The reaction Y* + 3 F* + Hhfac(g) → Y vacancy + YF2(hfac)(g) + HF(g) at a top Y atom (originally bonded to 3 O and 3 F) on fluorinated (111)-oriented slab of bixbyite Y2O3 with 3.1 × 10¹⁴ fluorine atoms per cm² (periodic surface cell, 1.94 nm² in area) was studied in HSE06-D3(BJ)//r2SCAN+rVV10 (remark: r2SCAN+rVV10 missed its lab check on which materials etch), where its ΔE_rxn per atom removed (overall reaction) equals 7.71 eV.
Within ωB97M-V//r2SCAN+rVV10, the reaction Mg* + 2 Cl* + PMe3(g) → Mg vacancy + MgCl2(PMe3)(g) at a top Mg atom (originally bonded to 5 Cl) on MgCl2(10-14) (1.56 nm² cell) (remark: not checked against measurements) is found to have a ΔE_rxn per atom removed (overall reaction) of 2.30 eV.
Within ωB97M-V//r2SCAN+rVV10, the etch reaction HfO2(s) + 4 Hacac(g) → Hf(acac)4(g) + 2 H2O(g) of HfO2 (bulk) (P21/c) (remark: only r2SCAN+rVV10 has a lab check's verdict) is found to have a ΔE_rxn per atom removed (overall reaction) of -0.21 eV.
The reaction Sn* + 4 F* + 4 HCl(g) → Sn vacancy + SnCl4(g) + 4 HF(g) at a top Sn atom (originally bonded to 5 O and 1 F) on fluorinated rutile SnO2(110), with 9.3 F per nm² (1.29 nm² cell) was studied in RPBE//r2SCAN+rVV10 (remark: r2SCAN+rVV10 missed its lab check on which materials etch; sensitive to the slab's thickness; the last uptake includes an O atom's return to its site), where its ΔE_rxn per atom removed (overall reaction) equals 1.31 eV.
The reaction Co* + 2 Cl* + C2H6(g) → Co vacancy + CoCl(C2H5)(g) + HCl(g) at a top Co atom (originally bonded to 5 Cl) on (10-14) CoCl2 surface (periodic surface cell, 1.49 nm² in area) was studied in r2SCAN+rVV10 (remark: this method missed its lab check on which materials etch; another spin state is close in energy), where its ΔE_rxn per atom removed (overall reaction) equals 4.80 eV.
Within r2SCAN+rVV10, the reaction Sn* + 4 F* + H(Me2amd)(g) → Sn vacancy + SnF3(Me2amd)(g) + HF(g) (Me2amd = N,N'-dimethylacetamidinate) at a top Sn atom (originally bonded to 6 F) on (001) SnF4 surface (periodic surface cell, 1.65 nm² in area) (remark: this method missed its lab check on which materials etch) is found to have a ΔE_rxn per atom removed (overall reaction) of 3.89 eV.
The reaction Al* + 3 F* + CH4(g) → Al vacancy + AlF2(CH3)(g) + HF(g) at a top Al atom (originally bonded to 3 O and 3 F) on fluorinated α-Al2O3 (0001) surface with an F coverage of 15.3 nm⁻² (periodic surface cell, 1.37 nm² in area) was studied in RPBE//r2SCAN+rVV10 (remark: r2SCAN+rVV10 missed its lab check on which materials etch), where its ΔE_rxn per atom removed (overall reaction) equals 4.08 eV.
The reaction Al* + 3 F* + 3 CH4(g) → Al vacancy + Al(CH3)3(g) + 3 HF(g) at a top Al atom (originally bonded to 5 F) on α-AlF3(01-12), five-coordinated site (periodic surface cell, 1.92 nm² in area) was studied in ωB97M-V//r2SCAN+rVV10 (remark: r2SCAN+rVV10 missed its lab check on which materials etch), where its ΔE_rxn per atom removed (overall reaction) equals 11.25 eV.
The reaction Cu* + 2 Cl* + en(g) → Cu vacancy + CuCl2(en)(g) (en = ethylenediamine) at a top Cu atom (originally bonded to 4 Cl) on (001) CuCl2 surface (periodic surface cell, 1.67 nm² in area) was studied in rev-vdW-DF2//r2SCAN+rVV10 (remark: not checked against measurements; a lower magnetic state may exist; its electronic state is in doubt), where its ΔE_rxn per atom removed (overall reaction) equals 1.23 eV.
Within HSE06-D3(BJ)//r2SCAN+rVV10, the reaction Hf* + 4 F* + 3 HCl(g) → Hf vacancy + HfFCl3(g) + 3 HF(g) at a top Hf atom (originally bonded to 6 F) on amorphous HfF4 (periodic surface cell, 1.39 nm² in area) (remark: r2SCAN+rVV10 missed its lab check on which materials etch; one site of one small amorphous model) is found to have a ΔE_rxn per atom removed (overall reaction) of 3.10 eV.
Within HSE06-D3(BJ)//r2SCAN+rVV10, the etch reaction LiF(s) + 2 pyridine(g) → LiF(py)2(g) (py = pyridine) of LiF (bulk) (Fm-3m) (remark: only r2SCAN+rVV10 has a lab check's verdict) is found to have a ΔE_rxn per atom removed (overall reaction) of 1.33 eV.
The reaction Zr* + 4 F* + 4 SiI4(g) → Zr vacancy + ZrI4(g) + 4 SiFI3(g) at a top Zr atom (originally bonded to 6 F) on (100) surface of β-ZrF4 (periodic surface cell, 1.54 nm² in area) was studied in RPBE//r2SCAN+rVV10 (remark: r2SCAN+rVV10 missed its lab check on which materials etch), where its ΔE_rxn per atom removed (overall reaction) equals 0.12 eV.
The reaction La* + 3 F* + 2 THF(g) → La vacancy + LaF3(THF)2(g) at a top La atom (originally bonded to 9 F) on (0001) LaF3 surface (periodic surface cell, 1.33 nm² in area) was studied in HSE06-D3(BJ)//r2SCAN+rVV10 (remark: not checked against measurements), where its ΔE_rxn per atom removed (overall reaction) equals 4.02 eV.
Within rev-vdW-DF2//r2SCAN+rVV10, the etch reaction SrF2(s) + Hacac(g) → SrF(acac)(g) + HF(g) of bulk SrF2 (Fm-3m) (remark: only r2SCAN+rVV10 has a lab check's verdict) is found to have a ΔE_rxn per atom removed (overall reaction) of 3.78 eV.
Within ωB97M-V//r2SCAN+rVV10, the reaction Ga* + 3 HCl(g) + 2 PMe3(g) → Ga vacancy holding 3 H + GaCl3(PMe3)2(g) at a top Ga atom (originally bonded to 3 O) on bare β-Ga2O3(010) (1.37 nm² cell) (remark: not checked against measurements; the surface is metastable, as it has a lower form) is found to have a ΔE_rxn per atom removed (overall reaction) of -6.11 eV.
Within RPBE//r2SCAN+rVV10, the reaction Hf* + 4 Cl* + 3 HNMe2(g) → Hf vacancy + HfCl(NMe2)3(g) + 3 HCl(g) at a top Hf atom (originally bonded to 4 O and 3 Cl) on chlorinated monoclinic HfO2(-111), with 9.2 Cl per nm² (1.31 nm² cell) (remark: r2SCAN+rVV10 missed its lab check on which materials etch; includes the strain of a crowded layer; may include a rearrangement of the surface) is found to have a ΔE_rxn per atom removed (overall reaction) of 0.50 eV.